PBEsol gives TaTi5Co2 [P-4m2] (remark: without LO-TO splitting) an ω_max(Γ) of 322 cm-1.

TPSS predicts that NbFePb2O6 [Fm-3m] (remark: not the ground state) has a magnetic moment per atom of 0.50 μ_B/atom.

HSE06+D3 gives gamma-gallium selenide [R3m] (+1.5% uniaxial deformation along [11-20], cell otherwise fixed) an electron effective mass of 0.15 m0. Measurements on unstrained GaSe (phase not stated) find an electron mass of 1.6 m_e (along c).

r2SCAN predicts that Ga4N2AsSb [Pmm2] has a lowest zone-center optical phonon frequency (negative if imaginary) of -104.2 cm-1.

vdW-DF-cx predicts that SnNaTe2 [I4/mcm] has a formation energy of -0.50 eV/atom.

GW (G₀W₀@r²SCAN) gives scheelite-type barium tungstate a computed minimum vertical band gap of 7.283 eV.

PBEsol+SOC predicts that TlAt (thallium astatide) [Fm-3m] has a bulk modulus B_0 of 18 GPa.

AM05 gives Au2Ti [I4/mmm] (+0.75% biaxial strain parallel to (110)) a computed bandgap of 0.00 eV.